First-principles data

Task: estimate the r2SCAN+D3 result for a-Ge$_{37}$Se$_{39.1}$Te$_{23.9}$ (remark: a learned potential made the glass).
Answer: ΔE$_{f}$ -0.0869 eV per atom

Q: What does r2SCAN+D3 give for a-Si$_{17}$Ga$_{6}$Te$_{43.9}$Se$_{33.1}$ (remark: a learned potential made the glass)?
A: The ΔE$_{f}$ is -0.166 eV per atom.

Q: What does r2SCAN give for a-Mg$_{0.52}$Si$_{0.38}$Ta$_{0.1}$O$_{1.311}$N$_{0.146}$ (remark: a learned potential made the glass)?
A: The ΔE$_{f}$ is -2.733 eV per atom.

Task: estimate the r2SCAN result for amorphous Si57Sc29Al14 oxide (remark: a learned potential made the glass).
Answer: ΔE$_{f}$ -3.132 eV per atom